Calculated properties

Crystal  Space group  Theory  Mass per unit volume [g/cc]  Decomposition energy (negative if stable) [meV per atom]  Cohesive energy of the solid [eV/atom]  DOS at the Fermi level [per eV per atom]
Cu4P3Sr  P4/mmm, #123  r²SCAN  5.89  9  3.90  0.27